Calculated properties

1. baddeleyite-type HfO2, titanium-fluorine pair (Ti(Hf)–F(O)), charge 0, spin 1/2, on the O site with 3 Hf at a mean 2.08 Å, about C1 symmetry, nucleus: Ti with 6 O at 2.00 to 2.32 Å and 1 F at 2.21 Å, part of the defect and with the most spin: DD-PBE0 on HSE06 geometries (remark: not checked against measurements; the sign means little, as η is near 1) quadrupole coupling eQVzz/h of ⁴⁷Ti -48.7 MHz
2. amorphous InGaZnO4 slab bearing 6.9 OH per square nanometer of surface, band of the rock of CH3 bonded to Al (2 modes per cell) at the reacting site before the step O-AlMe(OiPr)* + H2O → O-Al(OH)(OiPr)* + CH4 (earlier: AlMe2(OiPr) monomer binds at O-H and loses Me as CH4), 1.2 nm² cell: rev-vdW-DF2 (remark: such values missed their lab check in r2SCAN+rVV10; one small patch, and a learned potential made the glass) harmonic wavenumber (intensity-weighted mean) 650 cm-1
3. reaction SiH2I2* → SiHI2* + H* on Si-terminated MnP-type RhSi(011) (axes b < a < c) precovered with 4.4 CH2CHCH2 per nm², 1.58 nm² cell: rev-vdW-DF2 (remark: this method missed its lab check on clean surfaces' barriers; the barrier may be too low, as DFT didn't follow the whole path) activation barrier from the adsorbed reactant 1.17 eV, energy of the transition state relative to the gas-phase reactant 0.69 eV
4. monoclinic Ga2O3, carbon interstitial, charge +1, spin 1/2, about C1 symmetry, nucleus: Ga with 6 O at 1.92 to 2.07 Å, 2.68 Å from the atom with the most spin: PBEsol on HSE06 geometries (remark: this charge is never the stable one) quadrupole coupling eQVzz/h of ⁶⁹Ga -12.4 MHz, net spin on the atom (in its Voronoi cell) 0.014 electrons
5. amorphous 10:1:1 indium-gallium-zinc oxide, Ga atom (bonded to 4 O; 3.82 Å from the defect) at an O vacancy with one H 2.3 Å away (charge -1; as H on metal; the missing O was bonded to 3 In; the metals nearest to the vacant site are In at 1.5 Å, In at 1.9 Å, In at 2.3 Å, In at 3.1 Å and In at 3.5 Å): r²SCAN (remark: not checked against measurements; a learned potential made the glass; it may ionize in a larger cell; metals trap two of the electrons, and in HSE06 such forms are almost never as stable as charge +1; without the cell's charged background, about 0.2 eV higher per unit of positive charge; with the core hole its sign may differ) initial-state Ga 1s binding-energy shift (relative to its element's mean in the defect-free film) 0.14 eV, initial-state Ga 1s binding-energy shift (relative to the same atom without the defect) 0.05 eV
6. the reaction RuF5* + Al* → RuF4* + AlF* on Al/Ru-terminated RuAl(110): RPBE//rev-vdW-DF2 (remark: the top lies below the separated reactants or products) activation barrier from the separately adsorbed reactants -0.03 eV
7. amorphous 1:3:6 indium-gallium-zinc oxide, Ga atom (bonded to 4 O; 2.75 Å from the defect) at interstitial H (charge +1; as a hydroxyl; nearest metals Zn at 2.3 Å, Zn at 2.4 Å, Zn at 2.5 Å, Ga at 2.8 Å and Zn at 2.8 Å): HSE06 on r2SCAN geometries (remark: such values missed their lab check; a learned potential made the glass) quadrupole coupling C_Q of ⁷¹Ga 21.1 MHz
8. wurtzite AlN, hydrogen-zinc pair (H(i)–Zn(Al)), charge -1, spin 1/2, about Cs symmetry, nucleus: N with 4 Al at 1.87 to 1.92 Å and 1 H at 2.14 Å, 2.14 Å from the atom with the most spin: r2SCAN on HSE06 geometries (remark: this charge is never the stable one) quadrupole coupling eQVzz/h of ¹⁴N 0.12 MHz, net spin on the atom (in its Voronoi cell) 0.055 electrons
9. Si2N2O (Cmc21), Ge on Si's site, net spin 1 μB at charge -1 and 0 μB at charge -2: r²SCAN (remark: one charge is never the lowest (negative U); it has rearranged away from the named sites; the same atoms are lower as another defect; such energies were too low in their lab check) vertical photoionization energy (electron release from charge -2) 3.54 eV, vertical emission energy if radiative (hole capture at charge -2) 2.08 eV
10. θ-Al2O3 (C2/m), vacancy-fluorine pair (Vac(O)–F(O)), charge 0, spin 1/2, on the O site with 3 Al at a mean 1.83 Å and the O site with 3 Al at a mean 1.79 Å, about C1 symmetry, nucleus: O with 3 Al at 1.75 to 1.89 Å, 3.09 Å from the atom with the most spin: HSE06 net p spin on the atom (in its PAW sphere) 0.021 electrons
11. H loss from CH2CH* to give C2H2* and H* on the Si-terminated (210) facet of HfSi (axis convention b < c < a): RPBE//rev-vdW-DF2 (remark: not checked against measurements) reaction energy (each species adsorbed separately) 0.44 eV
12. atomistic model 2 of the all-amorphous SiO2-on-InGaZnO4 stack, Si atom (bonded to 4 O at 1.61 to 1.64 Å; 6.1 Å from the defect's centre; 1.1 Å into the amorphous SiO2 from the interface) at an O vacancy with added H (charge +3; 0.6 Å into the amorphous InGaZnO4 from the interface) in a stack: r2SCAN ΔSCF on HSE06 geometries (remark: atoms' shifts narrowly missed their lab check; one small model of the interface; includes a wider rearrangement of the stack; atoms move off their sites; the passivant doesn't stay bonded at the defect; the frozen core made Si's shifts 12% too large in test molecules) core-level Si 2p binding-energy shift (relative to the mean line inside the amorphous SiO2 without the defect) 0.66 eV
13. GaN(0001):F (3 F per 4 top Ga) + 1.9 HF nm⁻², 1.05 nm² cell: RPBE//r2SCAN+rVV10 (remark: a rebuilt layer, which a real surface needn't reach; the polar slab has an unscreened field) shift of the vacuum level from the unmodified surface (against the potential deep in the slab) -0.73 eV
14. Ca/Zr co-doped SrTiO3 perovskite (1 Ca replacing Sr and 1 Zr replacing Ti per 8 f.u.), one quasi-random cell, stress-free, space group P1: HSE06 on r2SCAN+rVV10 geometries (remark: not checked against measurements) theoretical band gap 3.76 eV
15. the reaction AlCpI2* → AlCpI* + I* on Al/Rh-terminated RhAl(110): harmonic transition-state theory on optB88-vdW//rev-vdW-DF2 (remark: the same calculation in rev-vdW-DF2 missed its lab check on barriers; an adsorbate's ring lies on the surface, and has nearly left its metal) log10 of the forward rate constant in s⁻¹ (200 °C) 11.4, log10 of the forward rate constant in s⁻¹ (300 °C) 11.6, log10 of the forward rate constant in s⁻¹ (400 °C) 11.8, log10 of the backward rate constant in s⁻¹ (300 °C, per site at unit coverages) 7.2
16. solid Ni(C11H17O2)2 (C11H17O2 has SMILES C=CCCCCC(C(C)=O)=C(C)[O-]), molecular crystal, space group P2/c, 2 formula units per primitive cell: rev-vdW-DF2 density 1.310 g/cm³, lattice constant along the unique axis 4.796 Å
17. GaAlSb2 (P-4m2), interstitial N, an ordered alloy: G0W0@r2SCAN + r2SCAN+rVV10 relaxation energies (remark: a lower state may be missing; spin-orbit coupling matters here, and is left out; a charge may not be stable; not converged with the cell's size; not checked against measurements) transition level above valence band (+1/0) 0.12 eV
18. HfZrO4 (Pc), cobalt replacing hafnium, polar orthorhombic phase, Hf and Zr in alternate (001) planes, charge +1, spin 1, about C1 symmetry, nucleus: O with 1 Co at 1.89 Å, 1 Zr at 2.48 Å and 1 Hf at 2.55 Å, 1.89 Å from the atom with the most spin: HSE06 (remark: a lower, rearranged state exists; the ground state is unsure) net p spin on the atom (in its PAW sphere) 0.705 electrons
19. rocksalt MgO, sodium-nitrogen pair (Na(Mg)–N(O)), charge +1, spin 1/2, about Cs symmetry, nucleus: Na with 5 O at 2.20 to 2.23 Å and 1 N at 2.70 Å, part of the defect, 2.7 Å from the atom with the most spin: r2SCAN on HSE06 geometries (remark: this charge is never the stable one; the isotropic part lacks core polarization) isotropic ²³Na hyperfine coupling a -0.68 MHz, axial ²³Na hyperfine coupling b (A∥ = a + 2b) 0.49 MHz
20. freestanding rutile-type TiO2 (P42/mnm) nanosheet with (110) faces and a thickness of 6 cation layers, 2×1 cell, bare, doped with 2 Lu for Ti and 1 O vacancy per 38 Å² cell, dopants in the second cation layer: r2SCAN+rVV10 (remark: not checked against measurements) solution energy (taking up bixbyite Lu2O3 and giving off rutile TiO2) 0.839 eV per Lu, change on doping in the vacuum-level step (face near the dopants minus far face) 0.27 eV
21. gaseous BCl(NEtMe), name: chloro(ethylmethylamido)boron: G0W0@ωB97X-D3(BJ)//ωB97X-D3(BJ) (remark: not checked against measurements) binding energy of occupied level 19 (counted from the highest, with levels of like energy grouped) 24.4 eV, binding energy of occupied level 20 (counted from the highest, with levels of like energy grouped) 25.3 eV, binding energy of occupied level 21 (counted from the highest, with levels of like energy grouped) 28.6 eV
22. product complex of the gas-phase protolysis Pt(MeCp)(CH3)3 + PH3 → Pt(CH3)3(PH2) + MeCpH, singlet; MeCpH: 1-methylcyclopentadiene: PBE0-D3(BJ)//ωB97X-D3(BJ) (remark: not checked against measurements) enthalpy at 298 K relative to the separated reactants 28.3 kJ/mol
23. uncovered, distorted (100) face of TaN in its cubic phase, surface Ta atom (bonded to 5 N, and to N of the adsorbate; 0.7 Å below the adsorbate-free surface's top heavy atom) beside intact adsorbed trisilylamine, coverage 0.65 per nm²: RPBE ΔSCF on r2SCAN+rVV10 geometries (remark: its lab check passed, but had no case like this; the thin slab distorts; the surface is metastable, as it has a lower form; the slab is probably too thin, so it may be 0.4 eV off; its calibration, in a metal, may not carry over; at best metastable, as a reacted form is lower; a bond of the surface opens) core-level Ta 4f7/2 binding energy (from the Fermi level, calibrated to one measured line) 23.65 eV
24. a P vacancy near the interface of pseudomorphic In0.5Ga0.5As on InP(001), 2.3 Å into the InP from interface 1: TASK (remark: one site in one model; a metastable level in HSE06; the same calculation in HSE06 missed its lab check) transition level above valence band of In0.5Ga0.5As (+1/0) 0.54 eV, transition level above valence band of In0.5Ga0.5As (0/-1) 0.38 eV
25. 4H-SiC (P63mc), As on Si's site next to a vacancy of Si, on the hexagonal site of Si and the quasi-cubic site of Si, net spin 2 μB at charge +1 and 3 μB at charge 0, in a metastable form at charge +1: DD-r2SCAN (remark: the same atoms are lower as another defect; may be a broken-symmetry spin state; the spin is unsure) transition level above valence band (+1/0) 0.94 eV, transition level below conduction band (+1/0) 2.56 eV
26. tetragonal HfSiO4 (I41/amd), cobalt replacing hafnium, charge -3, spin 1, about C2v symmetry, nucleus: O with 1 Si at 1.59 Å, 1 Hf at 2.11 Å and 1 Co at 2.27 Å, 2.27 Å from the atom with the most spin, mean of 2 alike: r2SCAN on HSE06 geometries (remark: in a test radical the isotropic part was over 25% off the all-electron value) isotropic ¹⁷O hyperfine coupling a -12.3 MHz, axial ¹⁷O hyperfine coupling b (A∥ = a + 2b) -1.34 MHz
27. cubic C (Fd-3m), tungsten substitutional, net spin 1 μB at charge -1 and 0 μB at charge -2, in a metastable form at charge -1: HISS (remark: such values missed their lab check) emission width at 0 K (electron capture at charge -1) 0.30 eV, emission width at 0 K (hole capture at charge -2) 0.25 eV
28. a-SiBCN containing 8 at.% H (Si28B24N54C8H10 cell), reaction Si-N + HBr → Si-Br + H-N of one molecule with one Si-N bond, at one 1.67 Å bond picked as typical, with the attacked Si bonded to 3 N and 1 C, and the leaving N to 3 Si at angles of 124° and 140° to the bond: transition-state theory on r2SCAN+rVV10 (remark: not checked against measurements; the glass is a bond-switching model; other bonds change too; the attacked bond doesn't fully break; no tunnelling or back reaction) log10 of the prefactor in s⁻¹ (including the zero-point term, 25 °C) 13.8, log10 of the prefactor in s⁻¹ (including the zero-point term, 400 °C) 13.3, log10 of the prefactor in s⁻¹ (including the zero-point term, 900 °C) 13.2
29. cubic TiN (Fm-3m), isolated 1.06 nm thick (100) slab, 5 atomic layers, with 5.6 Cl atoms/nm² adsorbed in an ordered layer on the top face, 300 K, current along [001]: r²SCAN (remark: not checked against measurements) ballistic conductance per width (Fermi level shifted by -0.2 eV) 12.2 G₀/nm, ballistic conductance per width (Fermi level shifted by -0.1 eV) 12.6 G₀/nm, ballistic conductance per width (Fermi level shifted by +0.1 eV) 14.3 G₀/nm, ballistic conductance per width (Fermi level shifted by +0.2 eV) 14.7 G₀/nm
30. monolayer α-In2Se3-type Al2SSe2 whose planes run S, Al, Se, Al, Se from the bottom, the polar form is the one with its fourfold metal below, in a form with sixfold metals and the middle anion centred (AbCaB), on its own relaxed lattice: PBEsol (remark: not checked against measurements) energy relative to the polar form 6.36 meV per 5-atom cell
31. single platinum adatom at an A-type step, with its square microfacet, on Ti(0001): RPBE (remark: the same calculation in r2SCAN+rVV10 missed its lab check on barriers) hopping barrier on the upper terrace 0.246 eV, hopping barrier along the step's foot 0.392 eV, barrier for descending the step by a hop, from its upper edge 1.167 eV, Ehrlich-Schwoebel barrier by a hop (descent saddle less terrace saddle) 0.908 eV, barrier for descending the step by exchange, from its upper edge 0.629 eV, Ehrlich-Schwoebel barrier by exchange (descent saddle less terrace saddle) 0.370 eV
32. gas-phase dissociative electron attachment e⁻ + VCl3(NHtBu) → VCl2(NHtBu)⁻ (rearranged) + Cl: B2GP-PLYP-D3(BJ)//ωB97X-D3(BJ) (remark: not checked against measurements; spin-contaminated) thermochemical threshold energy at 0 K 1.05 eV